Computed values

LaV₂B₆ in Immm by PBE => ρ 5.61 g/cm^3, energy relative to competing phases 42 meV per atom, atomization energy per atom 6.49 eV per atom, DOS at EF 0.46 per eV per atom
Tl₂Te₂Br in I4/mmm by r²SCAN => ρ 7.07 g/cm^3, energy relative to competing phases 16 meV per atom, atomization energy per atom 2.50 eV per atom, DOS at EF 0.19 per eV per atom